Computed values

otherwise H-covered 4H-SiC(000-1) with bilayer steps, band of the Si-H stretch of SiH3 bonded to Si (the higher in wavenumber of 2 such; one mode per cell) at the reacting site after the step SiH4(g) → SiH3* + H* (at an atom of a step's edge and the lower terrace's nearest (bare Si and bare C); with very narrow terraces), 2.6 nm² cell by r2SCAN+rVV10 (remark: the product may have lower forms) => mean internuclear distance r of the bonds taking part in the stretch 1.487 Å, k∥ (Cartesian, interatomic, along the bond) 16.4 eV/Å²
isolated neutral Sc–Ba atom pair, unrestricted formalism, lowest electronic state obtained by scalar-relativistic r2SCAN => Nα − Nβ at R = 2.2 Å 3, Nα − Nβ at R = 2.4 Å 3, Nα − Nβ at R = 2.6 Å 3
ordered Ga0.125Al0.875N [Cm], Ga-site Zn, atomically ordered alloy by DFT-HSE06 (remark: a lower state may be missing; a further charge may be stable; not checked against measurements) => maximum stable charge state 1 e, lowest stable charge state -1 e
gaseous AsOI⁻, doublet, anion of: iodooxoarsenic by ωB97X-D3(BJ) => ω_harm (mode 1 of 3, numbered by increasing wavenumber) 136 cm^-1, ω_harm (mode 2 of 3, numbered by increasing wavenumber) 209 cm^-1, ω_harm (mode 3 of 3, numbered by increasing wavenumber) 942 cm^-1
hydroxylated monoclinic HfO2(-111), with 2.3 terminal OH and 2.3 bridging OH per nm², O atom (bonded to C and Si, and to Hf of the surface; one of 2 alike) of intact adsorbed SiPh(OMe)3, coverage 0.76 per nm² by r2SCAN on r2SCAN+rVV10 geometries => ground-state Bader charge of O -1.37 e, Bader charge on core-ionised O, counting the hole's positive charge -0.80 e, core-hole-induced increase in the adsorbate's Bader electron count (overestimates CT) 0.16, highest minus lowest initial-state O 1s core-level shift (CLS) among like atoms 0.15 eV
amorphous Si3N4, reaction Si-N + H2S → Si-SH + H-N of one molecule with one Si-N bond, at one 1.74 Å bond picked as typical, with the attacked Si bonded to 4 N, and the leaving N to 3 Si at angles of 109° and 130° to the bond by PBE0-D3(BJ) on r2SCAN+rVV10 geometries (remark: the same calculation in r2SCAN+rVV10 missed its lab check on reaction energies; a learned potential made the glass; other bonds change too; the attacked bond doesn't fully break) => net reaction energy E_rxn (reference: molecule in vacuum and empty glass matrix, negative values favorable) 2.13 eV
the gas-phase abstraction NbI5 + CH3 → NbI4 + CH3I by r2SCAN-D4//ωB97X-D3(BJ) (remark: the same calculation in ωB97M-V missed its lab check on activation energies) => enthalpy of activation at 298 K (doublet pathway, from separated reactants) -7.3 kJ/mol
V_O + N near the interface of a-HfO2 on a-InGa3Zn2O8, depth in a-HfO2 = 0.2 Å, relative to interface 1 by TASK (remark: one site in one model; shallow levels aren't counted; the passivant doesn't stay bonded at the defect; includes a wider rearrangement of the stack) => stable charge state at the VBM of amorphous InGa3Zn2O8 4 e, thermodynamically stable charge state for EF at the a-InGa3Zn2O8 CBM -1 e
breakdown of Rh(PF3)2 already adsorbed on rhodium (211) into Rh(PF3)* and PF3* by optB88-vdW//rev-vdW-DF2 (remark: this method puts whole depositions too far uphill) => surface reaction energy ΔE, each adsorbate in its own cell -0.11 eV
bare (110) face of molybdenum, reaction [C6H5N]H* + Mo(NMe2)4 → [C6H5N]Mo(NMe2)3* + HNMe2 (Mo(NMe2)4 = tetrakis(dimethylamido)molybdenum) at a full inhibitor layer of aniline (bound by aniline → C6H6N* + ½ H2; 2.6 per nm²), less one molecule per cell,, surface cell area 1.54 nm², p = 10 Pa by transition-state theory on rev-vdW-DF2//r2SCAN+rVV10 (remark: not checked against measurements; an unconfirmed saddle; its electronic state is in doubt; with estimated vibrations) => log10 of the net rate per site in s⁻¹ at 150 °C, ignoring competing reactions 1.6, log10 of the net rate per site in s⁻¹ at 250 °C, ignoring competing reactions 0.3, log10 of the net rate per site in s⁻¹ at 350 °C, ignoring competing reactions -0.6
GaSb, Sb-site Si, defects of charge -1 at 1 × 10²⁰ cm⁻³, no scattering by free electrons or holes by HSE06 (partly with r2SCAN force constants) + T-matrix and Boltzmann transport (remark: the same calculation in r2SCAN missed its lab check on dopants that give free carriers; the defect's scattering is probably a little low) => average rate of phonon scattering by defects at 0.5 THz 0.029 ns⁻¹, average rate of phonon scattering by defects at 1 THz 0.54 ns⁻¹, average rate of phonon scattering by defects at 1.5 THz 5.8 ns⁻¹, average rate of phonon scattering by defects at 2 THz 28 ns⁻¹, average rate of phonon scattering by defects at 3 THz 58 ns⁻¹
(101)-oriented α-cristobalite SiO2 whose surface, originally holding 4.9 F/nm², has lost 1.2 O/nm² and gained 2 F for every O lost, 1.63 nm² surface cell by r2SCAN+rVV10 => mean net atomic charge (Bader) before modification, surface Si that gains 1 added F neighbours 3.37 e, avg. Bader partial charge, surface Si carrying 1 added F, after modification 3.38 e, average initial length of the Si–O back bonds left unbroken by the modification, for surface Si atoms that bond to 1 added F 1.612 Å, mean Si–O back-bond length after modification, intact back bonds of surface Si bonded to 1 added F 1.603 Å
bcc W(110) / Pd3Si-terminated Fe2P-type Pd2Si(0001) junction, written bottom/top, 21:4 surface unit cells matched, mismatch strain up to 1.9%, each crystal twisted by 14° from the previous one (close-packed rows) by r2SCAN + Landauer transport (remark: this method missed its lab check on sharp joins of pure metals; an idealized interface; may not be converged) => Sharvin-corrected specific resistance 3.22 fΩ m², mean electron reflection probability for incidence from the lower W 74.9 %, mean R for electrons entering the interface from the upper Pd2Si 57.4 %, Landauer conductance per unit cross-sectional area 0.2052 ×10¹⁵ S/m²
amorphous In-Ga-O with In:Ga = 3:1, O atom (bonded to 3 In and 1 Ga at 1.91 to 2.36 Å), pristine, quenched model 2 by HSE06 on r2SCAN geometries (remark: such values missed their lab check; a learned potential made the glass) => ¹⁷O quadrupolar coupling constant C_Q -3.03 MHz
the reaction Sc(MeCp)2* → Sc(cyclo[C(CH2)CHCHCHCH])(MeCp)* + H* on Al/Sc-terminated Al3Sc(111) by RPBE//rev-vdW-DF2 (remark: this method puts whole depositions too far uphill) => surface reaction energy ΔE, each adsorbate in its own cell 0.13 eV
isolated neutral K–Tc atom pair, lowest state identified, atoms colliding head-on, vs. initial relative kinetic energy by scalar-relativistic r2SCAN (remark: not checked against measurements; r2SCAN's free Tc atom has a configuration that isn't the lowest in CCSD(T)) => r_min at 1 eV 2.152 Å, r_min at 3 eV 1.879 Å, r_min at 10 eV 1.584 Å, r_min at 30 eV 1.327 Å, r_min at 100 eV 1.038 Å, r_min at 300 eV 0.805 Å
amorphous In-Zn-O with In:Zn = 1:2, In atom (with a share of the trapped electrons; neighbours O at 2.15, 2.16, 2.16, 2.33 and 2.37 Å; nearest metal Zn at 2.76 Å; 2.1 Å from the defect) at an O vacancy (charge 0; the missing O was bonded to 2 In and 2 Zn; nearest metals Zn at 1.7 Å, In at 1.8 Å, In at 2.1 Å, Zn at 2.9 Å and Zn at 3.5 Å) by HSE06 on r2SCAN geometries (remark: such values missed their lab check, which had only other elements; a learned potential made the glass; it may ionize in a larger cell) => ¹¹⁵In C_Q -56 MHz, electric field gradient asymmetry parameter 0.25
cyclo[C(O)CH2CHCHCHCHCHCH] adsorbed on Cu(111) by RPBE//rev-vdW-DF2 (remark: the same calculation in rev-vdW-DF2 missed its lab check) => adsorption energy (negative values indicate binding) 0.99 eV, formation energy w.r.t. H2O(g) + CH4(g) + H2(g) 12.58 eV
non-crystalline Al2O3 carrying 7.2 OH per nm² of surface, C atom (bonded to 3 H and N; C-N 1.48 Å; one of 7 alike) of intact adsorbed Mo(NMe2)4, surface coverage 0.90 nm⁻² by r2SCAN+rVV10 (remark: one small patch, and a learned potential made the glass; the surface is metastable, as it has a lower form; at best metastable, as a reacted form is lower) => min. C-H bond distance 1.09 Å, length of the longest carbon–hydrogen bond 1.10 Å, z coordinate relative to the highest non-hydrogen atom of the slab without adsorbate 0.5 Å
an O vacancy in amorphous InGaZnO4 (cooled at 270 K/ps), 168-atom sample no. 2 by HSE06 (relaxed in HSE06) + transition-state theory with r2SCAN prefactors (remark: a learned potential made the glass; not checked against measurements; corrected for the glass's own relaxation) => log₁₀ D_eff (cm² s⁻¹) at 100 °C, accounting for trapping in charge state 0, with the Fermi level at the conduction-band minimum -20.5, log₁₀ D_eff (cm² s⁻¹) at 200 °C, accounting for trapping in charge state 0, with the Fermi level at the conduction-band minimum -15.8, log₁₀ D_eff (cm² s⁻¹) at 300 °C, accounting for trapping in charge state 0, with the Fermi level at the conduction-band minimum -12.9, log₁₀ D_eff (cm² s⁻¹) at 400 °C, accounting for trapping in charge state 0, with the Fermi level at the conduction-band minimum -11.1
TaC [Fm-3m], V_Ta–Cl complex by RPBE on rescaled r2SCAN geometries (remark: not checked against measurements; the small cell strains the interstitial, raising its energy) => common logarithm of the vacancy content per matrix atom that puts half of the Cl in Cl–vacancy complexes at 100 °C -62.0, common logarithm of the vacancy content per matrix atom that puts half of the Cl in Cl–vacancy complexes at 400 °C -34.7, common logarithm of the vacancy content per matrix atom that puts half of the Cl in Cl–vacancy complexes at 800 °C -22.0
SiHN(CH3)2* → N(CH3)2* + SiH* on Ni-terminated δ-Ni2Si(100) (lattice parameters b < a < c) by rev-vdW-DF2 (remark: this method missed its lab check) => activation barrier relative to the adsorbed reactant 1.09 eV
gas-phase reaction NiI2 + H2 → NiHI + HI by transition-state theory on ωB97M-V//PBE0-D3(BJ) (remark: not checked against measurements; the saddle lies below the separated products; oxidative addition wasn't searched) => decadic logarithm of the rate per molecule (s⁻¹) at T = 200 °C with 100 Pa of the co-reactant -7.4, decadic logarithm of the rate per molecule (s⁻¹) at T = 300 °C with 100 Pa of the co-reactant -4.9, decadic logarithm of the rate per molecule (s⁻¹) at T = 400 °C with 100 Pa of the co-reactant -3.2
bulk NiCl2 [R-3m], etch reaction NiCl2(s) + 2 CH3OH(g) → Ni(OCH3)2(g) + 2 HCl(g) by rev-vdW-DF2//r2SCAN+rVV10 (remark: only r2SCAN+rVV10 has a lab check's verdict) => total reaction energy per atom removed 3.12 eV
amorphous In-Ga-Zn oxide (In:Ga:Zn = 2:1:1), Ga atom (bonded to 4 O; 2.56 Å from the defect) at interstitial H (charge +1; as a hydroxyl; nearest metals In at 2.4 Å, In at 2.5 Å, Ga at 2.6 Å, In at 2.8 Å and In at 3.0 Å) by DFT-r2SCAN (remark: such values missed their lab check; a learned potential made the glass) => nuclear quadrupole coupling constant C_Q of ⁷¹Ga -17.0 MHz, electric field gradient asymmetry parameter 0.10
OH-Si(111) (every atop Si site bearing one OH), etch step (*Si)3Si(OH) + HCl(g) → (*Si)3SiCl + H2O(g) (HCl replacing OH), 1.15 nm² surface cell by transition-state theory on RPBE//r2SCAN+rVV10 (remark: r2SCAN+rVV10 missed its lab check on barriers; a higher saddle may lie on the way; a lower path may exist; the saddle covers only a later part of the step) => log10 of the reaction rate per free site in s⁻¹ from the gas phase at 1 Torr and 25 °C -13.9, log10 of the reaction rate per free site in s⁻¹ from the gas phase at 1 Torr and 250 °C -7.2, log10 of the reaction rate per free site in s⁻¹ from the gas phase at 1 Torr and 600 °C -3.5
non-crystalline HfO2 layer over a non-crystalline In3GaZn2O8 underlayer, Ga atom (bonded to 4 O at 1.79 to 1.95 Å; 6.1 Å from the defect's centre; 1.1 Å into the amorphous In3GaZn2O8 from the interface) at an O vacancy with added H (charge +3; 0.3 Å into the amorphous HfO2 from the interface) in a stack by DFT-HSE06 (remark: one small model of the interface; includes a wider rearrangement of the stack; atoms move off their sites; the passivant doesn't stay bonded at the defect) => IAO atomic charge of gallium in the electronic ground state 1.00 e
interstitial Hf inside the layer in free-standing monolayer 1T-HfSe2 by dielectric-dependent range-separated hybrid r2SCAN (remark: a shallow level, mostly set by the cell's size; depends on the cell's size; the same atoms are lower as another defect; such values missed their lab check) => trap level Et − Ev (0/1+) 1.51 eV, trap depth Ec − Et (0/1+) 0.54 eV, CTL (+1/0) w.r.t. vacuum -4.98 eV
W(110) with 3.5×10¹⁴ Cl/cm² on its terrace, etch step *WO + *Cl → WOCl(g) (the W is an adatom, and takes Cl from the terrace), 1.13 nm² surface cell by RPBE//r2SCAN+rVV10 (remark: not checked against measurements; the open-shell product is less sure) => overall barrier height with desorption, max(Ej − Ei) for state j after state i 5.11 eV
interstitial N at the (110) twin boundary in MnP-type NiSi, one solute atom per 0.68 nm² by RPBE (remark: not checked against measurements) => segregation energy for the energetically preferred site, interstitial solute in bulk NiSi as reference (negative = stable segregation) -0.56 eV
first transition state encountered when aqueous F⁻ breaks the Al-O bond of Al(OH)F(H2O)-OAl(OH)2(H2O) (a cluster representing Al2O3), 3 further explicit waters, etchant at 1 mol/L, a path on which the metal first binds the new group; at this point: Al-F forms and H transfer by ωB97M-V/SMD//B3LYP-D4 => Wiberg index of the scissile Al–O bond to the leaving group 0.43, IAO-derived charge of the aluminum center 1.53 e, net atomic charge of the leaving O from IAO population analysis -0.92 e, Wiberg bond index (WBI) for the incipient Al–F bond 0.16
hexagonal wurtzite GaN containing scandium on 41.7% of cation sites, arranged as whole columns along [0001], stress: 0, cell: Ga28Sc20N48, polarization reversal path: lowest found without constraints, formula units switched: 48 by HSE06 on r2SCAN+rVV10 geometries (remark: not checked against measurements) => transition-state energy for polarization switching, relative to the initial polar state 79.4 meV per formula unit